Task: estimate the r2SCAN-L result for Mg incorporated on the Pt sublattice (Mg_Pt) in orthorhombic PtSi [Pnma] (substitution level 1/16).
Answer: electronic DOS in a window of about ±0.4 eV centered on the Fermi energy 0.266 states/eV per atom

Q: What does HSE06 give for a neutral Se antisite on the Pb site (Se_Pb) (next to 4 Se and 1 Te) in triclinic Pb2Cd6Se5Te3 [P1] (32-atom supercell, referenced to the pure elements)?
A: The E_form is 1.52 eV.

Task: estimate the PBEsol result for a neutral Mo antisite on the Ta site (Mo_Ta) (site 1 of 2) in orthorhombic Ta3Mo5 [Cmmm] (supercell size: 32 atoms).
Answer: electronic DOS in a window of about ±0.4 eV centered on the Fermi energy 0.544 states/eV per atom

Q: What does r2SCAN give for a hexagonal LiO(11-20) slab [P-6m2] (4.7 Å slab)?
A: The γ_surf is 1.11 J m⁻².